1. LaY3Sc4O12 in Pm: GGA-PBEsol average distance from La to its 8 nearest neighbors 2.573 Å, average distance from Y to its 8 nearest neighbors 2.477 Å